Formula, Space group, System, Theory, Remark, Result
CuAg2Ni3, P3m1, -, EAM (force field), without LO-TO splitting, highest Γ-point phonon frequency 279 cm-1
W3NbS7Se, Pm, +0.75% [010] uniaxial strain, GFN1-xTB (tight binding), -, density of states N(E) averaged over approximately EF ± 0.4 eV 0.327 states/eV per atom; energy difference ΔE with respect to the unstrained lattice 0.534 meV/atom; applied uniaxial stress (σ > 0 for tension) 1.189 GPa